Simulation summary

Calculations on Sc6SbTe2 (Pnma) with DFT-r2SCAN yield a theoretical energy gap including spin-orbit interaction of 0.00 eV. Calculations on K2Os3O5Cl7 (C2/c) with DFT-r2SCAN yield a theoretical energy gap including spin-orbit interaction of 0.00 eV. With r²SCAN+rVV10, we obtain for BiSn5Te4 (I4/mmm) a theoretical energy gap including spin-orbit interaction of 0.00 eV. With DFT-r2SCAN, we obtain for Sc2Rh5Sb (Pbam) a theoretical energy gap including spin-orbit interaction of 0.00 eV. Calculations on Sr2InTeS5 (Cmc21) with DFT-HSE06 yield a theoretical energy gap including spin-orbit interaction of 0.00 eV. With DFT-r2SCAN, we obtain for La3RuTl (P63/m) a theoretical energy gap including spin-orbit interaction of 0.00 eV. With DFT-r2SCAN, we obtain for Ir5Zn2GaB2 (P4/mbm) a theoretical energy gap including spin-orbit interaction of 0.00 eV. With DFT-r2SCAN, we obtain for Sr2Ca6IrPt (Fm-3m) a theoretical energy gap including spin-orbit interaction of 0.00 eV. With DFT-r2SCAN, we obtain for Ca2Pt4InSn3 (P-4m2) a theoretical energy gap including spin-orbit interaction of 0.00 eV. Calculations on La5IrIn2 (Pbam) with DFT-r2SCAN yield a theoretical energy gap including spin-orbit interaction of 0.00 eV. With DFT-r2SCAN, we obtain for TaPd4In (C2/m) a theoretical energy gap including spin-orbit interaction of 0.00 eV. Calculations on CaPdSn4 (P21/m) with DFT-r2SCAN yield a theoretical energy gap including spin-orbit interaction of 0.00 eV. With DFT-r2SCAN, we obtain for YBi2IrO8 (Cmmm) a theoretical energy gap including spin-orbit interaction of 0.00 eV. Calculations on PtAuBi (F-43m) with DFT-HSE06 yield a theoretical energy gap including spin-orbit interaction of 0.00 eV. With DFT-r2SCAN, we obtain for Ba6CmO8 (Fm-3m) a theoretical energy gap including spin-orbit interaction of 0.31 eV. With DFT-r2SCAN, we obtain for Ti8CrSb2 (Immm) a theoretical energy gap including spin-orbit interaction of 0.00 eV. With DFT-r2SCAN, we obtain for Zr4Pt2O (Fd-3m) a theoretical energy gap including spin-orbit interaction of 0.00 eV. With DFT-r2SCAN, we obtain for YPd8Pt4 (I4/mmm) a theoretical energy gap including spin-orbit interaction of 0.00 eV. With DFT-HSE06, we obtain for Cs2Au2Si (C2/c) a theoretical energy gap including spin-orbit interaction of 0.00 eV. With DFT-r2SCAN, we obtain for TaNiIrAl (I-4m2) a theoretical energy gap including spin-orbit interaction of 0.00 eV. With r²SCAN+rVV10, we obtain for La6MnSb2 (P-62m) a theoretical energy gap including spin-orbit interaction of 0.00 eV. With DFT-HSE06, we obtain for Ni5HfO4(BO3)2 (Pnma) a theoretical energy gap including spin-orbit interaction of 4.54 eV. With DFT-r2SCAN, we obtain for Y2HfNiCu2Al3 (Amm2) a theoretical energy gap including spin-orbit interaction of 0.00 eV. With DFT-r2SCAN, we obtain for TiW3 (Fm-3m) a theoretical energy gap including spin-orbit interaction of 0.00 eV.